Computed values

r2SCAN+rVV10 shifted to the HSE06 gap predicts that Gd3LaO4Br4 (space group Amm2) has an a-axis refractive index at 589 nm of 2.07, a RI at 589 nm (along b) of 2.07 and a c-axis refractive index at 589 nm of 2.00.
r2SCAN+U shifted to the HSE06 gap predicts that LiNbO3-type lead nickelate has a refractive index for 589 nm light polarised normal to the c axis of 2.89 and a c-axis refractive index at 589 nm of 2.65.
r2SCAN shifted to the HSE06 gap predicts that AuAgBaS2 (space group Cmme) has an a-axis refractive index at 589 nm of 2.89, a RI at 589 nm (along b) of 3.18 and a c-axis refractive index at 589 nm of 2.82.
r2SCAN+rVV10 shifted to the HSE06 gap gives gallium(III) telluride (space group I41md) a refractive index for 589 nm light polarised normal to the c axis of 3.17 and a c-axis refractive index at 589 nm of 3.01.